First-principles data

Q: What does B2GP-PLYP-D3(BJ)//ωB97X-D3(BJ) give for gaseous POCl2 (name: dichlorooxophosphorus) (remark: not checked against measurements)?
A: The vertical ionization energy is 10.03 eV, the adiabatic ionization energy is 8.86 eV, the vertical electron affinity is 2.58 eV, the adiabatic electron affinity is 3.62 eV and the anion vertical detachment energy is 4.38 eV.

Q: What does CCSD(T)//ωB97X-D3(BJ) give for gaseous cyclohexene?
A: The vertical ionization energy is 9.27 eV and the adiabatic ionization energy is 8.92 eV.

Task: estimate the B2GP-PLYP-D3(BJ)//ωB97X-D3(BJ) result for gaseous Ti(OiPr) (name: isopropoxotitanium) (remark: not checked against measurements; a ground state's spin is unsure).
Answer: vertical ionization energy 6.19 eV, adiabatic ionization energy 5.83 eV, vertical electron affinity 0.64 eV and adiabatic electron affinity 0.72 eV

Task: estimate the B2GP-PLYP-D3(BJ)//ωB97X-D3(BJ) result for gaseous SiH3(vinyl) (name: vinylsilane) (remark: not checked against measurements).
Answer: vertical ionization energy 10.34 eV and adiabatic ionization energy 9.77 eV

Q: What does B2GP-PLYP-D3(BJ)//ωB97X-D3(BJ) give for gaseous WF5(NH2) (name: amidopentafluorotungsten) (remark: not checked against measurements)?
A: The vertical ionization energy is 11.54 eV, the adiabatic ionization energy is 10.27 eV, the vertical electron affinity is 2.07 eV, the adiabatic electron affinity is 2.58 eV and the anion vertical detachment energy is 3.05 eV.

Q: What does CCSD(T)//ωB97X-D3(BJ) give for gaseous SnFCl3 (name: trichlorofluorotin) (remark: not checked against measurements)?
A: The vertical ionization energy is 12.48 eV, the adiabatic ionization energy is 11.67 eV, the vertical electron affinity is 1.22 eV, the adiabatic electron affinity is 2.40 eV and the anion vertical detachment energy is 3.55 eV.

Q: What does CCSD(T)//ωB97X-D3(BJ) give for gaseous Hacac (name: acetylacetone (enol))?
A: The vertical ionization energy is 9.17 eV and the adiabatic ionization energy is 8.80 eV.

Q: What does r²SCAN-D4//ωB97X-D3(BJ) give for gaseous WCl2 (name: tungsten dichloride) (remark: not checked against measurements; a ground state's spin is unsure)?
A: The vertical ionization energy is 8.16 eV, the adiabatic ionization energy is 7.92 eV, the vertical electron affinity is 1.47 eV, the adiabatic electron affinity is 1.65 eV and the anion vertical detachment energy is 1.70 eV.